Simulation summary

HSE06 run on interstitial C near the interface of SiO2 on 4H-SiC(11-20), 2.2 Å into the amorphous SiO2 from interface 1, bonded to 1 O + 1 Si at charge +2, bonded to 1 O + 2 Si at charge -2 (remark: one site in one model; includes a wider rearrangement of the stack; this method missed its lab check) finished: thermodynamic charge-state transition energy (+1/0) measured from the valence band top of 4H-SiC = 0.32 eV, depth of the +1/0 charge transition level below the conduction band edge of 4H-SiC = 2.81 eV, trap energy E_T − E_V for the +1/0 transition, with respect to the a-SiO₂ valence band = 2.68 eV, CTL (+1/0) depth below the a-SiO₂ CBM = 4.79 eV